Simulation summary

| Formula | Symmetry | Method | Bulk modulus [GPa] |
|---|---|---|---|
| rhombohedral IrPtNiSi3 | R3m | PET-OMat-S (machine-learned potential) | 138 |
| orthorhombic Mg6InAl | Amm2 | PBEsol | 43 |
| triclinic Ta10MoW | P-1 | r2SCAN | 214 |
| rhombohedral TiSiC2 | R3m | r2SCAN | 190 |
| orthorhombic Ta5Al | Cmmm | PBEsol | 192 |
| Pt5PdGe2Si | Amm2 | PBEsol | 218 |
| FrBr2 | C2/m | PBEsol | 8 |
| rhombohedral Cu2GaBiO6 | R3 | SevenNet-0 (machine-learned potential) | 135 |